Q: What does ωB97M-V//ωB97X-D3(BJ) give for the gas-phase dissociation Ru(Me-amd)2(CO)2 → Ru(Me-amd)2(CO) + CO (Me-amd: N,N'-dimethylacetamidinato) (remark: not checked against measurements)?
A: The bond dissociation energy at 0 K is 1.65 eV.

Task: estimate the r2SCAN-D4//ωB97X-D3(BJ) result for the gas-phase dissociation Mg(NH2) → Mg + NH2 (remark: not checked against measurements).
Answer: bond dissociation energy at 0 K 2.05 eV

Q: What does B2GP-PLYP-D3(BJ)//ωB97X-D3(BJ) give for the gas-phase dissociation Si(NEtMe)(OMe)2 → Si(NEtMe)(OMe) + OCH3 (remark: not checked against measurements)?
A: The bond dissociation energy at 0 K is 2.79 eV.

Q: What does B2GP-PLYP-D3(BJ)//ωB97X-D3(BJ) give for the gas-phase dissociation ZnHPh → ZnPh + H (remark: not checked against measurements)?
A: The bond dissociation energy at 0 K is 3.27 eV.